Calculated properties

Q: What does WC give for CuPt$_{7}$ (Fm-3m, No. 225) (pressurized to 10 GPa)?
A: The density of states within about 0.2 eV of the Fermi level is 1.139 states/eV per atom.

Task: estimate the GGA-PBEsol result for La3GeN (Pm-3m).
Answer: lattice constant a 4.963 Å, density 6.836 g/cm³ and mean distance to the nearest neighbour 2.687 Å

Task: estimate the DFT-LDA result for ZnCa (Pnma, No. 62).
Answer: volume 24.1 Å³ per atom

Task: estimate the r²SCAN result for ordered In$_{0.125}$Al$_{0.875}$As$_{0.875}$P$_{0.125}$ (Cm, No. 8).
Answer: hole mass (harmonic mean over directions) 0.305 m_e

Task: estimate the GGA-PBEsol result for Cr2Co3Sn2 (R3m) (+1% biaxial strain in the (0001) plane).
Answer: lattice constant a 4.167 Å, lattice constant c 19.72 Å, density 8.702 g/cm³, mean distance to the nearest neighbour 2.472 Å, shortest distance from Cr to its first shell of neighbours 2.407 Å and longest distance from Cr to its first shell of neighbours 2.850 Å

Task: estimate the evGW@r2SCAN result for NbTaSrBa$_{3}$O$_{9}$ (P3m1, No. 156) (+2% isotropic strain within the (0001) plane).
Answer: calculated smallest direct gap 5.435 eV

Task: estimate the GGA-PBEsol result for CoCa$_{3}$O$_{6}$ (Fm-3m, No. 225).
Answer: largest spin moment on one atom 1.350 μB

Q: What does GGA-PBEsol give for Ru3AlCo3 (R3m) (-3.6% uniaxial strain along [0001], other dimensions held) (remark: not the ground state)?
A: The net magnetic moment is 0.50 μB per atom.

Task: estimate the HSE result for paraelectric Al$_{2}$BaO$_{4}$ (under uniaxial strain of +2.4% in the [0001] direction, other dimensions fixed).
Answer: calculated band gap 5.58 eV
In the lab, unstrained Al2BaO4 (P63) shows a band gap of 5.8 eV (approximate).

Q: What does PET-OMat-S (machine-learned potential) give for Co$_{4}$Ni (I4/mmm, No. 139)?
A: The bulk modulus is 170 GPa.

Q: What does DFT-LDA give for BiCaSeS (R3m, No. 160)?
A: The volume is 25.0 Å³ per atom.

Task: estimate the GGA-PBEsol result for Pb$_{3}$MgS$_{2}$Se$_{2}$ (R3m, No. 160).
Answer: mean electron effective mass 0.24 electron masses

Task: estimate the WC result for C1b MnNiSb (+2.25% biaxial strain in (001), no Poisson relaxation).
Answer: density of states within about 0.2 eV of the Fermi level 0.257 states/eV per atom, mean Fermi velocity 7.815 10⁵ m/s, spin polarisation near the Fermi level 94.88 % and largest spin moment on one atom 3.628 μB
In experiments on unstrained MnNiSb (half-Heusler, F-43m), the ordered moment is 3.85 μB (for Mn, spin moment only, XMCD sum rules).

Q: What does HSE give for CoP2O6 (P-31m) (remark: not the ground state)?
A: The net magnetic moment is 0.33 μB per atom.

Task: estimate the GGA-PBEsol result for Pt$_{2}$Ni$_{3}$Co$_{5}$ (Amm2, No. 38).
Answer: lattice constant a 4.080 Å, lattice constant b 2.579 Å, lattice constant c 21.90 Å, density 12.41 g/cm³ and mean distance to the nearest neighbour 2.474 Å

Q: What does r2SCAN+rVV10 give for GaAlNBi (Pmn2$_{1}$, No. 31)?
A: The density of states within about 0.2 eV of the Fermi level is 0.282 states/eV per atom.